{"compound": "pristine Rh(111)", "system": "surface Rh atom (bonded to 9 Rh, and to C of the adsorbate; 0.2 Å above the adsorbate-free surface's top heavy atom; one of 2 alike) beside the adsorbed product of the step ZnEt* → Zn* + Et* (earlier: ZnEt2 dissociates at its bond to Et), coverage 1.01 per nm²", "method": "r²SCAN on r²SCAN+rVV10 geometries", "remark": "the product may have lower forms", "Bader charge of Rh (ground state) [e]": 0.07, "Bader charge of Rh (with the core hole, counting its charge) [e]": -0.08}